(100) Ni$_{3}$GeSe$_{4}$ surface (space group #121), 10.7 Å slab; HISS; electronic DOS in a window of about ±0.2 eV centered on the Fermi energy 0.372 states/eV per atom
Ni$_{2}$GaP (nickel gallium phosphide), (010) slab, about 8 Å thick, orientation given in the ordered crystal's axes, with arsenic in place of the outermost phosphorus; r²SCAN; E$_{vac}$ − E$_{F}$ 4.83 eV
Ga$_{3}$P$_{2}$As (space group #31); r²SCAN; a 3.904 angstrom; lattice parameter b 11.73 angstrom; c-axis lattice parameter 5.515 angstrom
MgSnN2, (100) film, about 9 Å thick ({10-10} on the underlying hexagonal axes); HSE12; calculated band-gap energy 1.47 eV
Te$_{4}$O$_{9}$ (space group #148), point defect Al$_{\mathrm{Te}}$ (6-fold site), 1-in-8 replacement; r2SCAN+rVV10; a 9.363 angstrom; c-axis lattice parameter 14.45 angstrom; average bond length at the dopant site (6 nearest neighbors) 1.917 angstrom; relative change in volume per atom -1.388 %
intermetallic CuIn$_{2}$Sn$_{2}$ (space group #15), point defect V$_{\mathrm{Cu}}^{0}$, 30-atom host supercell, chemical potentials taken from the elemental phases; PBEsol; formation energy 0.40 eV
intermetallic ZnInGa, (001) slab, about 12 Å thick, orientation given in the ordered crystal's axes, with aluminum in place of the outermost gallium; HSE06 (remark: doubtful); electronic DOS in a window of about ±0.2 eV centered on the Fermi energy 0.306 states/eV per atom
MgVO$_{3}$ (magnesium vanadium oxide) (space group #63), point defect S$_{\mathrm{O}}$ (2-fold site), 1-in-24 replacement; HSE06; energy of substitution 3.56 eV
W$_{4}$TeS$_{7}$ (space group #6); r2SCAN+rVV10 (remark: doubtful: it includes the strain energy of another functional's geometry); enthalpy of formation -0.72 eV/atom
Ti3Co2Au3 (space group P-62m); PET-OMat-S (machine-learned potential); enthalpy of formation -0.44 eV/atom
Zn$_{4}$TiHf$_{15}$Ge$_{4}$C$_{8}$ (space group #156); r2SCAN+SOC; electronic DOS in a window of about ±0.4 eV centered on the Fermi energy 0.393 states/eV per atom
intermetallic MoPt$_{3}$Ni$_{3}$ (space group #176); PBEsol+DMFT; maximum long-time d-shell magnetic moment in the paramagnetic phase 0.141 μ_B; max. d-shell μ$_{inst}$ 1.800 μ_B
Y3In2N5 (space group Immm); rev-vdW-DF2; calculated band-gap energy 0.82 eV
Ta6CN5 (space group Amm2); OFR2; electronic DOS in a window of about ±0.4 eV centered on the Fermi energy 0.130 states/eV per atom
GaAl$_{3}$InP$_{3}$As$_{2}$ (space group #8); HSE06; mixing energy relative to InAl$_{4}$P$_{3}$As$_{2}$ and InGa$_{4}$P$_{3}$As$_{2}$ in the Imm2 structure 4.301 meV atom⁻¹
RbCuO$_{2}$ (rubidium copper oxide) (space group #15), (100) facet, 15.9 Å slab; PBEsol; surface energy σ 0.48 J/m2
NbW$_{2}$Mo$_{2}$S$_{10}$ (niobium tungsten molybdenum sulfide) (space group #8), atomically thin sheet, 2L; r2SCAN+D3(BJ); cleavage energy 0.51 J/m2
(101) intermetallic Nb$_{5}$WMn$_{4}$ surface (space group #123), 12.0 Å slab; HSE06; electronic DOS in a window of about ±0.2 eV centered on the Fermi energy 0.385 states/eV per atom; spin polarization near the Fermi level -2.97 %; maximum spin magnetic moment on a single atom 4.224 μ_B
intermetallic HgMoNiIr (space group #139); HSE06; electronic DOS in a window of about ±0.4 eV centered on the Fermi energy 0.438 states/eV per atom; isotropic shear modulus μ (Hill approximation) 77.74 GPa; E$_{Hill}$ 206.9 GPa; maximum zone-centre vibrational frequency of the computational cell 235.9 cm-1; mixing energy relative to HgMoIr$_{2}$ and HgMoNi$_{2}$ in the P4/mmm structure -13.07 meV atom⁻¹; Poisson's ratio (Hill) 0.331
SrAu$_{2}$AgGe (strontium gold silver germanide) (space group #44), (100) facet, 8.8 Å slab; AM05; E$_{vac}$ − E$_{F}$ 3.50 eV
(100) intermetallic Co$_{2}$PtPd surface (space group #129), 5.3 Å slab; HSE06; electronic DOS in a window of about ±0.2 eV centered on the Fermi energy 0.319 states/eV per atom; spin polarization near the Fermi level -13.85 %; maximum spin magnetic moment on a single atom 2.451 μ_B
CdAl$_{2}$SnO$_{6}$ (cadmium aluminum tin oxide) (space group #146), point defect Na$_{\mathrm{Cd}}$, 1-in-7 replacement; PBEsol; calculated largest energy gap near the Fermi level 2.269 eV; calculated energy gap between occupied and unoccupied states 0.000 eV
Fe$_{3}$Al$_{2}$Si$_{3}$ (iron aluminum silicide) (space group #2), point defect Ta$_{\mathrm{Al}}$ (13-fold site), 1-in-8 replacement; r2SCAN+rVV10 (remark: doubtful); total spin magnetic moment of the cell 2 μ_B; maximum spin magnetic moment on a single atom 1.042 μ_B
Sc$_{4}$CBi$_{2}$ (space group #139); r2SCAN+rVV10+SOC; calculated band-gap energy 0.00 eV
In$_{3}$AlAs$_{4}$ (indium aluminum arsenide) (space group #8), point defect V$_{\mathrm{In}}^{0}$ (site 2 of 6), 48-atom host supercell, chemical potentials taken from the elemental phases; r2SCAN+D3(BJ) (remark: doubtful: it includes the strain energy of another functional's geometry); formation energy 4.02 eV
MgNi4P2 (space group R-3m); PBEsol; bulk modulus B 129 GPa
SrPt2Cd4 (space group P42/mnm), Ir substituting for Pt, 1 in 8; r²SCAN; electronic DOS in a window of about ±0.4 eV centered on the Fermi energy 0.360 states/eV per atom
Cs$_{4}$SSe (space group #166); PBEsol (remark: doubtful: it relaxed to a cell whose proportions differ from the given one's by over 8%); mean atomic volume 45.3 Å3/atom
intermetallic RuRhPtAl$_{3}$ (space group #38); PBEsol; electronic DOS in a window of about ±0.2 eV centered on the Fermi energy 0.220 states/eV per atom; isotropic shear modulus μ (Hill approximation) 112.8 GPa; E$_{Hill}$ 288.1 GPa; Poisson's ratio (Hill) 0.277; polycrystalline longitudinal elastic wave velocity v$_{l}$ 6.077 km/s; transverse wave speed c$_{T}$ in a polycrystalline solid 3.375 km/s
intermetallic MgNi$_{2}$ (space group #227), point defect Co$_{\mathrm{Ni}}$, 1-in-16 replacement; PBEsol; energy of substitution 0.38 eV
Pd8ZnIn2 (space group C2/m), (110) surface, 7.8 Å film; PBEsol; surface energy σ 1.71 J/m2
intermetallic WPd$_{2}$ (space group #71); HSE06; calculated band-gap energy 0.00 eV